Computed values

Compound	Case	Functional	Result
rock salt MgO	substitutional Pt impurity at the Mg site, charge +1, spin 1/2, about D4h symmetry, nucleus: O with 1 Pt at 2.06 Å and 5 Mg at 2.13 to 2.18 Å, 2.06 Å from the atom with the most spin, mean of 4 alike	HSE	PAW-sphere p spin population of the atom 0.008 electrons
zinc blende GaAs	substitutional Te impurity at the As site adjacent to a Ga-site vacancy, spin magnetic moments of 1 and 0 μB in charge states -1 and -2, respectively	HISS	offset ΔQ of the potential energy curve minima for charge states -1 and -2 3.88 amu^½ Å; maximum atomic displacement between charge states -1 and -2 0.31 Å